Simulation summary

Within r²SCAN, an O atom (bonded to 2 In and 2 Zn; 3.53 Å from the defect) at interstitial H (charge +1; as a hydroxyl; nearest metals Zn at 2.6 Å, Zn at 2.6 Å, In at 2.8 Å, In at 2.9 Å and Ga at 3.2 Å) in low-density a-InGaZnO$_{4}$ model with ρ = 5.24 g·cm⁻³ (remark: not checked against measurements; a learned potential made the glass; without the cell's charged background, about 0.2 eV higher per unit of positive charge; with the core hole its sign may differ) is found to have an initial-state O 1s binding-energy shift (relative to its element's mean in the defect-free film) of 0.17 eV and an initial-state O 1s binding-energy shift (relative to the same atom without the defect) of 0.04 eV.